Calculated properties

Compound; Symmetry; Method; Remark; Result
As3CdIn2PSi; Cm, No. 8; PBEsol; -; "harmonic average of the effective mass of holes over crystal directions 0.095 mₑ; VRH shear modulus G 30.51 GPa; Hill Young's modulus E_H 78.94 GPa; largest normal-mode wavenumber at the simulation cell's Brillouin-zone center 429.9 cm^-1; energy of mixing ΔE_mix (reference states: CdIn2SiAs4 and CdIn2SiP4, both in space group I-42m) 2.631 meV/atom; Poisson's ratio from the Hill-averaged bulk and shear moduli 0.294"
CFO3RbTl2; P21/m, No. 11; r2SCAN; doubtful; harmonic average of the effective mass of holes over crystal directions 3.914 mₑ
HfTa2WO10; P4mm; mBEEF; doubtful; harmonic average of the effective mass of holes over crystal directions 0.576 mₑ
Al3As2InSb2; Cm, No. 8; PBEsol; -; "harmonic average of the effective mass of holes over crystal directions 0.173 mₑ; VRH shear modulus G 29.10 GPa; Hill Young's modulus E_H 74.71 GPa; Poisson's ratio from the Hill-averaged bulk and shear moduli 0.284; H_V (empirical estimate) 4.394 GPa; v_L (polycrystal) 4.621 km/s"
RbLiTeI6; P312; HISS; doubtful; harmonic average of the effective mass of holes over crystal directions 4.632 mₑ
Al2SSe2; I41md; LDA; -; harmonic average of the effective mass of holes over crystal directions 0.454 mₑ
Al3NP2; P3m1, No. 156; r2SCAN; -; harmonic average of the effective mass of holes over crystal directions 0.397 mₑ
Li4S3Se3Zr2; Cm, No. 8; r2SCAN; -; harmonic average of the effective mass of holes over crystal directions 0.761 mₑ
InAl3Sb4; P-4m2; PBEsol; -; "harmonic average of the effective mass of holes over crystal directions 0.137 mₑ; VRH shear modulus G 26.51 GPa; Hill Young's modulus E_H 67.79 GPa; C11 91.80 GPa; C12 23.03 GPa"
ordered Mg0.5Hg0.5S; P3m1, No. 156; r2SCAN; -; harmonic average of the effective mass of holes over crystal directions 0.394 mₑ
Al2CuLiTe4; I-4, No. 82; PBEsol; -; "harmonic average of the effective mass of holes over crystal directions 0.355 mₑ; VRH shear modulus G 18.22 GPa; Hill Young's modulus E_H 47.82 GPa; C11 58.13 GPa; C12 33.16 GPa"
Ag2Rb2Se4Ti; C222, No. 21; r2SCAN+D3(BJ)-ATM; -; harmonic average of the effective mass of holes over crystal directions 0.729 mₑ
Al4AsPSb2; R3m, No. 160; PBEsol; -; "harmonic average of the effective mass of holes over crystal directions 0.238 mₑ; VRH shear modulus G 33.91 GPa; Hill Young's modulus E_H 86.34 GPa; C11 113.5 GPa; C12 39.38 GPa"
Al3Ga2In2P7; R3m, No. 160; PBEsol; -; "harmonic average of the effective mass of holes over crystal directions 0.293 mₑ; VRH shear modulus G 42.49 GPa; Hill Young's modulus E_H 108.1 GPa; C11 142.3 GPa; C12 50.17 GPa"
AlB2FeO6; R-3, No. 148; r2SCAN+rVV10; "not the ground state; doubtful"; harmonic average of the effective mass of holes over crystal directions 2.435 mₑ
Be2Mg2Se3Te; R3m, No. 160; rSCAN; -; harmonic average of the effective mass of holes over crystal directions 0.425 mₑ